Simulation summary

Ba₄Mn₄SiO₃(PO₄)(P₂O₇)₃ in P1; r2SCAN+U; bulk modulus: 61 GPa
Ca₆MgCu₂₂ in Fm3̄m; r²SCAN; bulk modulus: 75 GPa
PaO(BO₃) in Pmma; r2SCAN+rVV10; bulk modulus: 158 GPa
calcium telluride in P6₃/mmc; r²SCAN; bulk modulus: 40 GPa [experiment: CaTe (NaCl type, Fm-3m): bulk modulus 42 GPa (mean cation polyhedral modulus, equals crystal's by symmetry)]
Y₁₆InSi₁₁ in P4̄; r²SCAN; bulk modulus: 71 GPa
Tl₅Cu₄Sc₁₀Se₄S₁₆ in P2/m; r2SCAN+rVV10; bulk modulus: 52 GPa
Ca₂CrTc₂O₁₂ in C2/c; r²SCAN; bulk modulus: 45 GPa
Cr₅Si₂O₁₂ in P1̄; r2SCAN+U+rVV10; bulk modulus: 83 GPa